Computed values

HSE06 gives monoclinic Cs3GeSe3 (space group C2/c, no. 15) a calculated lowest direct bandgap of 2.57 eV and a calculated band-gap energy (incl. SOC) of 2.54 eV.